First-principles data

r2SCAN+D3(BJ)-ATM predicts that RbClF6 (R-3m) has an E_form of -1.31 eV per atom. LDA gives AgCu2VSe4 (#111) (remark: doubtful: it includes the strain energy of another functional's geometry) an E_form of -0.37 eV per atom. r²SCAN gives Ti3MoC2As2 (P3m1) an E_form of -0.89 eV per atom. GGA-PBEsol gives NaTbO2 (#141) an E_form of -2.82 eV per atom. optB88-vdW predicts that Ga3SeS (P2/m) has an E_form of -0.42 eV per atom. GGA-PBEsol predicts that Ga4AlN5 (R3m) has an E_form of -0.75 eV per atom. r²SCAN predicts that AgSn2As3 (#9) (remark: doubtful: it includes the strain energy of another functional's geometry) has an E_form of -0.05 eV per atom. GGA-PBEsol gives MgYAu2Cd2 (#164) an E_form of -0.50 eV per atom. GGA-PBEsol gives Co9Al2Ga (#71) an E_form of -0.18 eV per atom. SG4 predicts that BaP (#12) has an E_form of -1.00 eV per atom. HSE gives Ta2IrCo5 (#38) an E_form of 0.09 eV per atom. GGA-PBEsol predicts that RhSn2 (#225) has an E_form of -0.45 eV per atom. LDA gives BaAs2Bi (#12) an E_form of -0.53 eV per atom. rSCAN gives Pt2Au (#139) (remark: doubtful: it includes the strain energy of another functional's geometry) an E_form of 0.05 eV per atom. GGA-PBEsol predicts that ZrTiPd (#123) has an E_form of -0.46 eV per atom. GGA-PBEsol gives GaAsO3 (#160) an E_form of -1.50 eV per atom. r²SCAN gives ZrTaSn2S4Se4 (#12) (remark: doubtful: it includes the strain energy of another functional's geometry) an E_form of -0.87 eV per atom. PET-MAD-S 1.6 (machine-learned potential) gives FrK2F3 (P-3m1) an E_form of -2.84 eV per atom. r²SCAN gives IrPtAl4 (#12) an E_form of -0.78 eV per atom. HSE gives Rb2PbCd2Te4 (C2/m) an E_form of -0.79 eV per atom. SCAN+rVV10 predicts that La2O3 (lanthanum oxide) (#167) (remark: doubtful: it includes the strain energy of another functional's geometry) has an E_form of -3.78 eV per atom. Measurements on La2O3 (A-type hexagonal, P-3m1) find a formation enthalpy of -3.7181 eV/atom. r2SCAN+SOC gives GaInAsSb (#25) (remark: doubtful: it includes the strain energy of another functional's geometry) an E_form of -0.28 eV per atom. r2SCAN-L predicts that HfZrBr8 (#3) (remark: doubtful: it includes the strain energy of another functional's geometry) has an E_form of -1.69 eV per atom. LDA gives Ru3WO8 (#71) an E_form of -1.83 eV per atom. r²SCAN predicts that Mo3WO12 (#8) has an E_form of -2.12 eV per atom. r²SCAN gives AgNi2Cu3 (#191) an E_form of 0.23 eV per atom. rSCAN gives ZrIrCuIn (#216) an E_form of -0.50 eV per atom. GGA-PBEsol gives Mg3Zn3S5Se (P3m1) an E_form of -1.08 eV per atom. r²SCAN gives WMoRuPt (#40) an E_form of -0.01 eV per atom. GGA-PBEsol predicts that Fr2Tl3InCl6 (#38) has an E_form of -1.23 eV per atom. LAK gives In2Ga3As5 (Imm2) (remark: doubtful: it includes the strain energy of another functional's geometry) an E_form of -0.44 eV per atom. vdW-DF-cx gives CoAg5 (#65) (remark: not the ground state; doubtful: it includes the strain energy of another functional's geometry) an E_form of 0.27 eV per atom.